DFT results

* pristine Ru(0001), reaction Hf(MeCp)2Me(OMe) → Hf(MeCp)2(OMe)* + Me* (Hf(MeCp)2Me(OMe) = methoxo(methyl)bis(methylcyclopentadienyl)hafnium) at a full inhibitor layer of butanethiol (bound by BuSH → C4H9S* + ½ H2; 5.7 per nm²), less one molecule per cell,, 1.57 nm² cell: r2SCAN+rVV10 (remark: not checked against measurements; a product has no bond to the surface, and might desorb) reaction energy (from the separated reactants to the adsorbed products) 0.42 eV
* Mo(110) with 8.0×10¹⁴ F/cm² on its terrace, etch step *MoF4 + *F → MoF5(g) (the Mo is an adatom, and takes F from the terrace), 1.12 nm² cell: RPBE//r2SCAN+rVV10 (remark: not checked against measurements; the open-shell product is less sure) reaction energy (to the separated products) 1.80 eV, desorption energy of the gaseous product (from its lowest adsorbed form found) 1.85 eV